Simulation summary

* a bilayer of H-WSTe (S-W-Te from the bottom) in AbA AbA stacking, sites lettered from the bottom, anions in capitals: rev-vdW-DF2 (remark: not checked against measurements; rough, as the gap is nearly or fully closed; sensitive to the choice of valence shells) energy measured from that of the AbA BcB registry 86.06 meV per unit cell, interlayer spacing d (between the facing atomic planes) 3.840 Å
* bilayer of MoSSe (Se-Mo-S from the bottom) on MoSSe (S-Mo-Se from the bottom) midway between AbA BcB and AbA CaC stacking, at +2% biaxial strain, sites lettered from the bottom, anions in capitals: HSE06-D3(BJ) on r2SCAN+rVV10 geometries (remark: not checked against measurements; sensitive to the layer spacing, which this method didn't relax) energy measured from that of the AbA BcB registry 27.85 meV per unit cell